Computed values

compound & symmetry & case & method & remark & ²⁹Si HFC Axx (principal value of smallest magnitude) [MHz] & middle principal silicon-29 HFC value by magnitude [MHz] & ²⁹Si A-tensor eigenvalue of greatest magnitude [MHz] \\
\hline
Si2N2O & Cmc21 & vacancy of O next to a vacancy of Si, charge 0, spin 1, about C1 symmetry, nucleus: Si with 1 O at 1.62 Å and 3 N at 1.70 to 1.74 Å, 3.4 Å from the atom with the most spin & HSE06 & the ground state is unsure; the isotropic part lacks core polarization & 15.0 & 17.3 & 17.9 \\